cubic Ni$_{21}$Ge$_{2}$B$_{6}$ (Fm$\bar{3}$m) by DFT-r2SCAN -> heat of formation -0.26 eV atom⁻¹
orthorhombic AgMg$_{2}$AlS$_{4}$ (Pmn2$_{1}$) by r2SCAN+rVV10 -> heat of formation -1.28 eV atom⁻¹
CsMgSbTe3 (Cmc21) by r2SCAN+rVV10 -> heat of formation -0.78 eV atom⁻¹
tetragonal Ba$_{2}$HfO$_{4}$ (I4/mmm) by r2SCANh -> heat of formation -3.44 eV atom⁻¹
CdUO4 (R-3m) by DFT-r2SCAN -> heat of formation -2.64 eV atom⁻¹
monoclinic Hg$_{2}$SiF$_{5}$ (Cm) by r2SCAN+rVV10 -> heat of formation -2.47 eV atom⁻¹
orthorhombic Ag$_{2}$GeTe$_{2}$Se (Imm2) by DFT-r2SCAN -> heat of formation -0.11 eV atom⁻¹
monoclinic Hg$_{2}$ZnTe$_{3}$ (Cc) by DFT-r2SCAN -> heat of formation -0.32 eV atom⁻¹